First-principles data

Crystal, Symmetry, System, Theory, Result
HfSiC2, P3m1, -0.8% uniaxial strain parallel to [1-100], PBE, atomic volume 13.3 Å^3/atom
CsCl-type RuSi, Pm-3m, -, PBE, average DOS within approximately ±0.4 eV of the Fermi level 0.152 states/eV per atom